We ran PET-OMat-S (machine-learned potential) on SrCaSiGeN2 in Pm and found that its elastic Debye temperature θD is 403.6 K.
When bulk AgCl (Fm-3m) is measured, the band gap is 3.2 eV (indirect). We ran r2SCAN meta-GGA on the (11-20) surface plane of AgCl in R3m (6.3 Å thick) and found that its calculated Eg is 2.34 eV.